First-principles data

| formula | system | functional | remark | result |
|---|---|---|---|---|
| GaN (gallium nitride) | H_i-Li_Ga, total magnetic moment 1 μB for q = 0 and 0 μB for q = -1 | HISS | this method missed its lab check | (0/-) acceptor level above the valence band 0.95 eV; (0/-) acceptor level below the conduction band 3.11 eV |
| Si-terminated hexagonal MoSi2(10-11) with adsorbed MoCl3 | - | r²SCAN+rVV10//rev-vdW-DF2 | the same calculation in rev-vdW-DF2 missed its lab check on binding energies; the surface itself rearranges; some starts fell apart, so it may be short-lived | harmonic Gibbs free energy of adsorption at 10 Pa and 200 °C -2.10 eV; harmonic Gibbs free energy of adsorption at 10 Pa and 300 °C -1.81 eV; harmonic Gibbs free energy of adsorption at 10 Pa and 400 °C -1.52 eV |
| gas-phase dissociation CF3NF2⁻ (much stretched) → NF2CF2 + F⁻ | parent molecule: pentafluoromethylamine | ωB97M-V//ωB97X-D3(BJ) | not checked against measurements | dissociation energy D_0 3.74 eV |
| formation of neutral [Co(OH)2(H2O)4] and H⁺ from the [Co(OH)(H2O)5]⁺ cation in water | - | r²SCAN-D4/SMD//B3LYP-D4 with 12 explicit outer waters | the same calculation in ωB97M-V/SMD missed its lab check; the method's mean absolute error on like measurements is 2.6 log units | ionisation constant pKa at 25 °C 7.6 |